DFT results

1. BeTe (F-43m): G0W0@r²SCAN theoretical minimum direct gap minus fundamental gap from G0W0, excluding exciton binding 1.82 eV
2. Sc2Ti3O9 (C2/c): G0W0@r²SCAN theoretical minimum direct gap minus fundamental gap from G0W0, excluding exciton binding 0.13 eV
3. CaTi2SnO6 (Pmc21): G0W0@r²SCAN theoretical minimum direct gap minus fundamental gap from G0W0, excluding exciton binding 0.14 eV
4. GeNbCl8 (Cmmm): G0W0@r²SCAN theoretical minimum direct gap minus fundamental gap from G0W0, excluding exciton binding 0.02 eV
5. pyrochlore Ca2Ta2O7: G0W0@r²SCAN theoretical minimum direct gap minus fundamental gap from G0W0, excluding exciton binding 0.00 eV
6. Th5SnO12 (Pca2_1): G0W0@r²SCAN theoretical minimum direct gap minus fundamental gap from G0W0, excluding exciton binding 0.24 eV
7. CaTi2O5 (Cmcm): G0W0@r²SCAN theoretical minimum direct gap minus fundamental gap from G0W0, excluding exciton binding 0.07 eV
8. CoAl3O6 (R3): G0W0@r²SCAN theoretical minimum direct gap minus fundamental gap from G0W0, excluding exciton binding 0.01 eV
9. GaAlP2 (Pna21): G0W0@r²SCAN theoretical minimum direct gap minus fundamental gap from G0W0, excluding exciton binding 0.07 eV
10. BeScAlTiO6 (Pna21): G0W0@r²SCAN theoretical minimum direct gap minus fundamental gap from G0W0, excluding exciton binding 0.00 eV
11. ZnTc2O8 (P-3): G0W0@r²SCAN theoretical minimum direct gap minus fundamental gap from G0W0, excluding exciton binding 0.09 eV
12. YHSe (P-6m2): G0W0@r²SCAN theoretical minimum direct gap minus fundamental gap from G0W0, excluding exciton binding 0.51 eV